First-principles data

With r²SCAN, we obtain for Sc3Al5 (space group Pnma) a mean Bader basin volume (Sc) of 12.4 Å³ and a mean Bader basin volume (Al) of 22.4 Å³.
With r²SCAN, we obtain for Ti2RhPt (space group P4/mmm) an electrons per atom (filled shells, Ti 3d) of 2.8, a band centre from the Fermi level (filled shells, Ti 3d) of -2.21 eV, an electrons per atom (filled shells, Rh 4d) of 8.3, a band centre from the Fermi level (filled shells, Rh 4d) of -3.06 eV, an electrons per atom (filled shells, Pt 5d) of 8.9 and a band centre from the Fermi level (filled shells, Pt 5d) of -4.28 eV.